We ran r2SCAN meta-GGA on a P(O) center in FrSbO3 (R-3) (1 in every 18 substituted) and found that its theoretical widest band gap in the vicinity of the Fermi level is 1.533 eV and its theoretical E_LUMO − E_HOMO is 1.533 eV.